Calculated properties

* MgNpRuO6 (P-31c): r²SCAN volume 12 Å³/atom
* Cs₂Cm₂O₅ (C2/m): r²SCAN volume 21 Å³/atom
* LaVS₄ (P1): r2SCAN+rVV10 volume 22 Å³/atom
* Ce₂ReN₃ (Immm): r²SCAN volume 14 Å³/atom
* NiCoIr2O6 (P1): r2SCAN+U volume 11 Å³/atom
* Lu₂RuO₅ (P2₁2₁2₁): r²SCAN volume 12 Å³/atom
* Sc₂VN₃ (C2/m): r²SCAN volume 10 Å³/atom
* Cu₃PdSbSe₅ (P2₁/m): r2SCAN+rVV10 volume 21 Å³/atom